Formula & System & Functional & Remark & Result \\
\hline
gaseous Pt(PF3)2⁺ & doublet, cation of: bis(trifluorophosphine)platinum & ωB97X-D3(BJ) & - & zero-point energy 0.605 eV \\
gaseous TeHBr⁻ & doublet, anion of: bromohydridotellurium & ωB97X-D3(BJ) & - & zero-point energy 0.165 eV \\
gaseous CrCl⁺ & quintet, cation of: chromium monochloride & ωB97X-D3(BJ) & - & zero-point energy 0.031 eV; harmonic wavenumber 503 cm-1 \\
gaseous BEt2Cl⁺ & doublet, cation of: chlorodiethylborane & ωB97X-D3(BJ) & - & zero-point energy 3.636 eV \\
gaseous Ir(EtCp)(cod)⁻ & doublet, anion of: (1,5-cyclooctadiene)(ethylcyclopentadienyl)iridium & ωB97X-D3(BJ) & the ion is at best metastable & zero-point energy 8.729 eV \\
gaseous AsH2Cl⁻ & doublet, anion of: chloroarsine & ωB97X-D3(BJ) & - & zero-point energy 0.389 eV \\
gaseous RhF2⁻ & triplet, anion of: rhodium difluoride & ωB97X-D3(BJ) & - & zero-point energy 0.077 eV \\
gaseous GaOCl⁻ & doublet, anion of: chlorooxogallium & ωB97X-D3(BJ) & - & zero-point energy 0.074 eV \\
gaseous InMe2(AsH3)⁻ & singlet, anion of: (arsine)dimethylindium & ωB97X-D3(BJ) & - & zero-point energy 2.482 eV \\
gaseous RuCl2(OH)⁺ & triplet, cation of: dichloro(hydroxo)ruthenium & ωB97X-D3(BJ) & - & zero-point energy 0.449 eV; lowest harmonic wavenumber 82 cm-1; highest harmonic wavenumber 3698 cm-1 \\
gaseous SF5⁺ & singlet, cation of: sulfur pentafluoride & ωB97X-D3(BJ) & - & zero-point energy 0.500 eV; lowest harmonic wavenumber 182 cm-1; highest harmonic wavenumber 1091 cm-1 \\
gaseous SbOF & name: fluorooxoantimony & ωB97X-D3(BJ) & - & zero-point energy 0.112 eV \\
gaseous ScCl3(C2H4)⁺ & doublet, rearranged, cation of: trichloro(ethylene)scandium & ωB97X-D3(BJ) & - & zero-point energy 1.543 eV \\
gaseous WF5(OtBu)⁺ & doublet, cation of: (tert-butoxo)pentafluorotungsten & ωB97X-D3(BJ) & the ion is at best metastable & zero-point energy 3.697 eV \\
gaseous ScCp⁻ & doublet, anion of: (cyclopentadienyl)scandium & ωB97X-D3(BJ) & - & zero-point energy 2.250 eV \\
gaseous EtCp⁺ & triplet, cation of: ethylcyclopentadienyl radical & ωB97X-D3(BJ) & a ground state's spin is unsure & zero-point energy 3.752 eV \\